DFT results

tetragonal Al3 Ti1 (I4/mmm), isolated 0.23 nm thick (112) slab, D022 structure, 1 atomic layer, 300 K, current along [1-10]; RPBE on rescaled r2SCAN geometries (remark: not checked against measurements); Sharvin conductance per width G_Sh/W at a Fermi-level offset of -0.2 eV: 3.13 G₀/nm; Sharvin conductance per width G_Sh/W at a Fermi-level offset of -0.1 eV: 2.66 G₀/nm; Sharvin conductance per width G_Sh/W at a Fermi-level offset of +0.1 eV: 2.80 G₀/nm; Sharvin conductance per width G_Sh/W at a Fermi-level offset of +0.2 eV: 2.96 G₀/nm